First-principles data

Calculations on B6 N5 P1 [Cm, no. 8] with rev-vdW-DF2 yield a lattice constant a of 13.14 Å, a lattice constant b of 2.575 Å, a lattice constant c of 8.395 Å, a density of 2.119 g/cm³, a mean distance to the nearest neighbour of 1.483 Å and a β of the conventional cell of 113.8 °.